First-principles data

Crystal	Space group	System	Theory	Remark	Result
reaction SiH2Cl2* → SiH2Cl* + Cl* on Si-terminated MnP-type RhSi(011) (axes b < a < c) precovered with 4.4 CH2CHCH2 per nm²	-	A = 1.58 nm²	harmonic transition-state theory on rev-vdW-DF2	this method missed its lab check on clean surfaces' barriers; the layer rearranges into a higher form than its reference, and a lower one may exist; the barrier may be too high, as the path starts above the reactants' lowest state	log10 of the backward rate constant in s⁻¹ (300 °C, per site at unit coverages) -8.6
step with initial state cyclo[CCCHCHCHCH]* and final state CCHCHCHCHC* on Ir (100)	-	-	harmonic transition-state theory on rev-vdW-DF2	this method missed its lab check on barriers	log10 of the forward rate constant in s⁻¹ (200 °C) -4.3; log10 of the forward rate constant in s⁻¹ (300 °C) -1.2; log10 of the forward rate constant in s⁻¹ (400 °C) 0.9; log10 of the backward rate constant in s⁻¹ (300 °C) 0.3
amorphous InGaZnO4 of low density (5.24 g/cm³)	-	mean spectrum of 8 random O atoms, defect-free, quenched sample 7, 1 eV broadening, energy scale calibrated to ZnO's measured peak	LAK with a full core hole on r²SCAN geometries	such values missed their lab check; a learned potential made the glass	onset of the O K-edge absorption (where the cross-section reaches 0.25 Mb) 532.29 eV; centroid of the O K-edge absorption (over 528 to 548 eV) 538.63 eV; peak energy of the O K-edge absorption (the only peak) 535.3 eV
alpha-quartz GeO2	P3121	Hf on Ge's site, charge +1, spin 1/2, about C1 symmetry, nucleus: O with 1 Ge at 1.85 Å and 1 Hf at 2.11 Å, with the most spin	PBEsol on HSE06 geometries	-	isotropic ¹⁷O hyperfine coupling a -16.2 MHz; axial ¹⁷O hyperfine coupling b (A∥ = a + 2b) -69.9 MHz; quadrupole coupling eQVzz/h of ¹⁷O -5.39 MHz; net spin on the atom (in its Voronoi cell) 0.483 electrons
bare InAs(110)	-	band of the antisymmetric N-C stretch of CH3 bonded to N (one mode per cell) at the reacting site after the step SiMe3(NMe2) → SiMe3* + NMe2*, simulation cell of 1.6 nm²	DFT (PBEsol)	the product may have lower forms	mean length of the stretching bonds 1.439 Å
metallic rhodium (Rh)	Fm-3m	sulfur atoms randomly occupying rhodium lattice sites, concentration of 2.9 per 100 host sites	r²SCAN on PBEsol geometries	not fully relaxed	rough share of the projected density of states at the Fermi level (on Rh) 100 %; rough share of the projected density of states at the Fermi level (on S) 0.0 %
encounter complex in the gas-phase protolytic reaction of RuF5 with CH3CH2OH yielding Ru(CH3CH2O)F4 and HF	-	S = 3/2	r²SCAN-D4//ωB97X-D3(BJ)	not checked against measurements	enthalpy at 298 K relative to the separated reactants -169.8 kJ/mol
Cu3Al	Pmmn	free-standing 0.39 nm thick (010) film, with the a axis shorter than b, 3 atomic layers, both faces Al/Cu-terminated	PBEsol on rescaled r²SCAN geometries	-	density of states at the Fermi level 0.395 states/(eV atom)
amorphous In-Ga oxide (In:Ga = 1:5)	-	Ga atom (bonded to 4 O; 3.30 Å from the defect) at an O vacancy (charge 0; the missing O was bonded to 1 In and 2 Ga; nearest metals Ga at 1.6 Å, Ga at 2.1 Å, In at 2.2 Å, Ga at 3.0 Å and Ga at 3.3 Å)	r2SCAN meta-GGA	such values missed their lab check; a learned potential made the glass	quadrupole coupling C_Q of ⁷¹Ga 17.2 MHz; field-gradient asymmetry η 0.47
reactant complex (RC) for the ligand-exchange reaction ZrH<sub>2</sub>Cl<sub>2</sub> + AlH<sub>3</sub> → ZrH<sub>3</sub>Cl + AlH<sub>2</sub>Cl in the gas phase	-	singlet spin state	r²SCAN-D4//ωB97X-D3(BJ)	not checked against measurements	enthalpy at 298 K relative to the separated reactants -185.3 kJ/mol
clean (0001) surface of cobalt	-	band of the symmetric Co-N stretch of NH bonded to C and two Co (mixed with the motion of the slab's own bonds; one mode per cell) at the reacting site after the step aniline → NHPh* + H* (aniline dissociates at a bond to H), simulation cell of 0.8 nm²	rev-vdW-DF2	such values missed their lab check in r2SCAN+rVV10; the product may have lower forms	harmonic wavenumber 334 cm-1
otherwise H-terminated GaN(0001) under −3.0% in-plane strain	-	reaction NH3(g) + CH3* → NH2* + CH4(g) (exchange with a surface group; the molecule's H atom bonds to the surface group's C atom, and the rest of the molecule stays on the surface) at a surface Ga atom, 3/4 ML H, with an H-terminated Ga neighbour, 0.99 nm² supercell	HSE06-D3(BJ)//r²SCAN+rVV10	not checked against measurements; includes a rearrangement after desorption	desorption energy of the gaseous product -0.22 eV
Sb_1 on clean InP(110)	-	-	r²SCAN+rVV10	not checked against measurements	adsorption energy from the free atom (negative if bound) -2.023 eV
zinc-blende CdTe	F-43m	Sn on Cd's site, in its lowest form at each charge	DD-r²SCAN	not checked against measurements	relaxation volume (charge +1, Fermi level at the valence band top) 16.5 Å³; relaxation volume (charge +1, Fermi level at the conduction band bottom) 29.9 Å³; slope of the formation energy with tensile biaxial strain in the (001) plane (charge +1, Fermi level at the valence band top) -28 meV/%; slope of the formation energy with tensile strain under uniaxial stress along [110] (charge +1, Fermi level at the valence band top) -14 meV/%
a Ga dangling bond (backed by three N) near the interface of SiO2 on the polar faces of GaN	-	0.7 Å into the GaN from interface 1, the Ga face, (0001), of GaN against SiO2, total charge 0, reaction: Ga• + HCl → Ga-Cl + H	LC-ωPBE	one path at one site in one model; the released atom ends up bonded, not free; an end point may not be fully relaxed; more than one step, with one saddle converged; the path dips below its start; not checked against measurements	forward barrier 1.03 eV
a Si dangling bond (backed by two Si and one O) with added SH near the interface of Al2O3 on Si(001)	-	0.6 Å into the Si from interface 2, the lower (001) face of Si against Al2O3	HISS	one site in one model; the site was built around H, so may be tight; a lower structure may be missing; the passivant also bonds to other atoms; not checked against measurements	passivation reaction energy (negative if exothermic) exchanging atoms with orthorhombic S8 and H2 molecules (Fermi level at mid-gap of Si) -2.26 eV; passivation reaction energy (negative if exothermic) from H2S, releasing 1/2 H2 (Fermi level at mid-gap of Si) -1.76 eV